{"compound": "InSbV2O8", "space_group": "P2, No. 3", "method": "PBEsol", "static dielectric constant": 9.5}
{"compound": "NaRa2O6Br", "space_group": "Fm-3m", "method": "r²SCAN+D3(BJ)", "static dielectric constant": 11.1}
{"compound": "CsC2O2", "space_group": "C2/m, No. 12", "system": "uniaxial strain ∥ [010]: -2.4%", "method": "PBEsol", "static dielectric constant": 6.5}
{"compound": "scheelite lutetium orthovanadate", "system": "under +4.5% shear between [100] and [001]", "method": "PBEsol", "static dielectric constant": 17.0}
{"compound": "magnesium zinc selenide MgZn3Se4", "space_group": "P-43m, No. 215", "method": "PBEsol", "static dielectric constant": 9.5}
{"compound": "AlSiCN", "space_group": "P3m1, No. 156", "system": "-1.2% (0001) biaxial strain", "method": "PBEsol", "static dielectric constant": 9.8}
{"compound": "Ba2Cd2O2SeTe", "space_group": "P3m1, No. 156", "method": "r2SCAN", "static dielectric constant": 11.4}
{"compound": "MgZn3TeS2Se", "space_group": "Amm2, No. 38", "method": "PBEsol", "remark": "doubtful", "static dielectric constant": 10.0}
{"compound": "Rb2LiInBr2Cl4", "space_group": "P-1, No. 2", "method": "r2SCAN", "static dielectric constant": 8.3}
{"compound": "CsRbNaAlH6", "space_group": "F-43m, No. 216", "system": "-0.5% (001) biaxial strain", "method": "r2SCAN", "static dielectric constant": 8.2}
{"compound": "defect chalcopyrite CdAl2Te4", "space_group": "I-4, No. 82", "method": "r2SCAN", "static dielectric constant": 9.6}
{"compound": "silver aluminum gallium oxide Ag3Al2GaO6", "space_group": "C2/m, No. 12", "method": "PBEsol", "static dielectric constant": 11.0}
{"compound": "Zn2GeSiSbP3", "space_group": "P1, No. 1", "system": "lattice fixed to that of Zn2SnSiSbP3", "method": "PBEsol", "remark": "doubtful", "static dielectric constant": 16.6}
{"compound": "rock-salt quicklime", "space_group": "Fm-3m, No. 225", "system": "uniaxial strain ∥ [110]: +0.8%", "experiment": "unstrained CaO (NaCl type, Fm-3m): static permittivity = 11.8", "method": "PBEsol", "static dielectric constant": 15.6}
{"compound": "cesium thallium indium oxide Cs3TlIn2O6", "space_group": "C2/m, No. 12", "method": "PBEsol", "static dielectric constant": 15.5}
{"compound": "calcium scandium hafnium oxide CaSc2HfO6", "space_group": "R-3, No. 148", "method": "r2SCAN", "static dielectric constant": 14.7}